Relaxed structures from a DFT study of Mo substituting for Al at the Σ3 (112)[1-10] symmetric tilt grain boundary in L12 Al3Sc

They can include metastable forms and reference structures, such as a clean host or a free molecule. Learned potentials proposed many of the starting structures, and made any amorphous part.

A slab (Al179MoSc60, net moment 0.8 μB), relaxed in r2SCAN with the first 40 atoms held:
240
Lattice="11.5587 7.0782 0 -11.5587 7.0782 0 0 0 37.88" pbc="T T F"
Sc -2.837 4.815 17.928
Sc 2.929 4.818 17.918
Sc -2.837 11.892 17.928
Sc 2.929 11.896 17.918
Al -5.735 4.847 17.97
Al 0.047 4.75 18.023
Al 5.824 4.847 17.97
Al 0.047 11.828 18.023
Al -9.948 7.14 18.99
Al -1.516 7.138 18.99
Al 1.611 7.14 18.99
Al 10.043 7.139 18.99
Al -7.164 7.185 18.992
Al -4.304 7.18 18.992
Al 4.395 7.185 18.992
Al 7.255 7.18 18.992
Sc 0.047 2.251 20.009
Sc 0.047 9.329 20.009
Al -7.126 4.617 20.231
Al -4.346 4.615 20.234
Al 4.433 4.617 20.231
Al 7.213 4.615 20.234
Al -1.445 4.704 20.295
Al 1.534 4.707 20.292
Al -1.445 11.782 20.295
Al 1.534 11.785 20.292
Sc -2.911 2.212 20.728
Sc 2.998 2.212 20.741
Al -5.736 9.197 20.747
Al 5.823 9.198 20.747
Sc -2.911 9.29 20.728
Sc 2.998 9.29 20.741
Al -7.139 6.947 21.748
Al 4.42 6.946 21.748
Al -10.132 7.026 21.709
Al -1.352 7.026 21.714
Al 1.427 7.026 21.709
Al 10.207 7.026 21.714
Al -4.331 6.947 21.751
Al 7.228 6.947 21.751
Al -2.56 7.115 6.484
Al 8.998 7.115 6.483
Al 0.109 0.629 6.584
Al 0.109 7.707 6.584
Al -5.498 7.108 6.7
Al 6.063 7.108 6.699
Al 1.719 2.565 7.124
Al 1.719 9.643 7.124
Al -1.657 2.514 7.182
Al -7.131 9.4 7.236
Al 4.428 9.399 7.236
Al -1.656 9.592 7.182
Al -4.276 9.434 7.281
Al 7.283 9.434 7.281
Sc -0.048 4.976 7.474
Sc -0.048 12.054 7.474
Al -5.759 4.738 7.983
Al 5.799 4.739 7.982
Sc 3.023 4.82 8.019
Sc 3.023 11.898 8.019
Sc -2.983 4.816 8.106
Sc -2.983 11.894 8.106
Al -10.011 7.201 8.793
Al 1.548 7.201 8.793
Al -7.165 7.206 8.937
Al -1.415 7.203 8.917
Al 4.394 7.205 8.936
Al 10.143 7.203 8.916
Al -4.235 7.225 9.043
Al 7.323 7.224 9.043
Sc 0.058 2.498 9.682
Al 2.951 2.456 9.706
Al 2.951 9.534 9.706
Sc 0.058 9.575 9.682
Al -2.843 2.459 9.78
Sc -5.724 9.546 9.846
Al -2.843 9.537 9.78
Sc 5.835 9.546 9.846
Al -1.357 4.869 10.49
Al 1.459 4.877 10.46
Al -1.357 11.948 10.49
Al 1.459 11.955 10.459
Al -7.193 4.841 10.57
Al -4.291 4.839 10.613
Al 4.365 4.842 10.57
Al 7.268 4.839 10.613
Al 0.063 0.139 11.379
Sc -8.628 7.207 11.429
Al 0.063 7.217 11.379
Sc 2.93 7.206 11.429
Al -5.739 7.195 11.454
Sc -2.831 7.193 11.476
Al 5.82 7.195 11.454
Sc 8.728 7.193 11.476
Al 1.486 2.496 12.231
Al 1.486 9.574 12.232
Al -1.377 2.487 12.253
Al -7.184 9.548 12.297
Al -4.281 9.548 12.312
Al 4.375 9.548 12.297
Al 7.277 9.547 12.312
Al -1.377 9.565 12.253
Sc -5.736 4.84 13.089
Al -2.826 4.825 13.088
Al 2.921 4.835 13.066
Sc 5.822 4.84 13.09
Sc 0.051 4.854 13.052
Al -2.826 11.904 13.088
Sc 0.051 11.933 13.052
Al 2.921 11.913 13.066
Al -10.071 7.217 13.928
Al -7.193 7.212 13.937
Al -1.384 7.216 13.943
Al 1.488 7.217 13.93
Al 4.365 7.213 13.937
Al 10.174 7.215 13.943
Al -4.278 7.212 13.951
Al 7.281 7.213 13.951
Sc -2.841 2.479 14.847
Al 0.048 2.481 14.798
Sc 2.936 2.483 14.833
Al -5.734 9.572 14.82
Sc -2.841 9.557 14.847
Al 0.048 9.559 14.798
Sc 2.937 9.562 14.834
Al 5.824 9.572 14.82
Al -7.185 4.869 15.548
Al 1.478 4.852 15.547
Al 4.373 4.869 15.547
Al 1.478 11.93 15.547
Al -1.383 4.849 15.555
Al -4.281 4.866 15.555
Al 7.278 4.866 15.555
Al -1.383 11.927 15.555
Sc -5.735 7.218 16.415
Sc 5.824 7.218 16.416
Sc 0.047 0.117 16.474
Al -8.611 7.219 16.455
Al -2.857 7.215 16.465
Sc 0.048 7.195 16.476
Al 2.949 7.218 16.455
Al 8.702 7.215 16.464
Al 1.543 2.396 17.449
Al -1.448 2.395 17.455
Al -1.449 9.473 17.457
Al 1.544 9.474 17.451
Al -7.155 9.507 17.556
Al -4.309 9.503 17.573
Al 4.402 9.506 17.56
Al 7.251 9.504 17.575
Al -2.859 4.578 22.624
Al 2.941 4.575 22.619
Al 2.941 11.649 22.623
Al -2.859 11.652 22.625
Sc 0.043 11.688 22.649
Sc -5.744 4.57 22.662
Sc 0.046 4.611 22.653
Sc 5.816 4.566 22.662
Al -1.389 2.222 23.29
Al 1.465 2.216 23.29
Al -4.298 9.274 23.344
Al -1.384 9.297 23.289
Al 1.467 9.296 23.293
Al 7.265 9.283 23.349
Al -7.187 9.282 23.374
Al 4.379 9.286 23.358
Sc -8.637 6.966 24.23
Al 0.037 6.981 24.223
Sc 2.933 6.969 24.241
Al 5.828 6.977 24.227
Al 0.034 14.058 24.224
Al -5.738 6.964 24.252
Sc -2.844 6.969 24.265
Sc 8.711 6.969 24.262
Al -7.179 4.623 25.122
Al -4.291 4.61 25.102
Al -1.399 4.61 25.089
Al 1.496 4.598 25.094
Al 4.379 4.611 25.109
Al 7.265 4.622 25.106
Al -1.397 11.688 25.085
Al 1.49 11.687 25.1
Sc 0.034 2.245 25.849
Al -2.844 2.237 25.895
Sc -5.709 9.329 25.877
Al -2.837 9.313 25.91
Sc 0.031 9.326 25.865
Al 2.93 9.321 25.918
Sc 5.831 9.332 25.883
Al 2.964 2.214 26.011
Al -10.117 6.956 26.72
Al 1.448 6.974 26.728
Al 4.433 6.967 26.735
Al -7.139 7.029 26.775
Al -4.289 6.963 26.805
Al -1.395 6.961 26.791
Al 7.267 6.964 26.794
Al 10.169 6.965 26.78
Sc -2.836 4.57 27.543
Sc -2.826 11.659 27.532
Al 0.029 4.576 27.639
Sc 2.924 4.649 27.596
Al 0.034 11.665 27.639
Sc 2.929 11.707 27.619
Al 5.824 4.548 27.673
Al -5.724 4.61 27.655
Al -1.358 2.227 28.438
Al 1.521 2.279 28.425
Al 1.447 9.348 28.448
Mo -7.165 9.363 28.432
Al -4.347 9.322 28.455
Al -1.387 9.307 28.454
Al 7.261 9.317 28.456
Al 4.425 9.358 28.451
Al -8.606 7.182 28.936
Al 2.945 7.116 29.002
Al -2.846 6.881 29.32
Sc 0.087 6.946 29.346
Al 8.731 6.869 29.304
Sc -5.795 6.974 29.419
Sc 5.801 6.976 29.364
Sc 0.106 14.021 29.354
Al 4.5 4.501 30.061
Al -7.06 4.481 30.188
Al -4.249 4.539 30.182
Al 1.372 4.513 30.192
Al -1.421 4.554 30.176
Al 7.341 4.58 30.157
Al 1.343 11.542 30.192
Al -1.415 11.612 30.169
Al -5.652 9.454 30.817
Sc -2.819 2.109 30.905
Sc 2.979 2.114 30.889
Al 0.038 2.321 30.872
Sc -2.831 9.206 30.929
Sc 2.942 9.182 30.94
Al 0.015 9.386 30.913
Al 5.871 9.418 30.931
Al -8.664 6.208 31.332
Al 3.001 6.212 31.407
